crystal, space group, method, formation energy [eV per atom]
CdPbSe2, R-3m, DFT-PBEsol, -0.50